First-principles data

* unmodified gold (111), ordered monolayer of the carboxylic acid C9H18O2 (R-COOH → RCOO* + ½ H2, R = octyl), 3.92 molecules per nm², 2 per cell: rev-vdW-DF2 (remark: this kind of calculation missed its lab check; such tilts were far too large; without the herringbone reconstruction) average tail tilt angle from the surface normal 46.5 deg
* wurtzite AlN (P63mc), Cl on N's site, charge +2, no free-carrier scattering, 1e20 defects/cm³: r2SCAN + T-matrix and Boltzmann transport (remark: this method missed its lab check on dopants that give free carriers) ⟨τph-def⁻¹⟩ at 2 THz (mass difference only) 0.074 ns⁻¹, ⟨τph-def⁻¹⟩ at 3 THz (mass difference only) 0.41 ns⁻¹, ⟨τph-def⁻¹⟩ at 4 THz (mass difference only) 1.5 ns⁻¹, ⟨τph-def⁻¹⟩ at 6 THz (mass difference only) 13 ns⁻¹, ⟨τph-def⁻¹⟩ at 8 THz (mass difference only) 30 ns⁻¹, ⟨τph-def⁻¹⟩ at 12 THz (mass difference only) 20 ns⁻¹